DFT results

Task: estimate the rev-vdW-DF2 result for TiN(111) with 1 ML NH on the next N sites and adsorbed BF3 (associative (non-dissociative) adsorption at 1.08 nm⁻²) (remark: an idealized termination).
Answer: minimum B-N distance between adsorbate B and surface N 1.60 Å